DFT results

SnSi3 (R3m), on the lattice of GeSi3 / CHGNet 0.3.0 (machine-learned potential) / lowest ω_opt(Γ) (< 0 if imaginary) 24.27 1/cm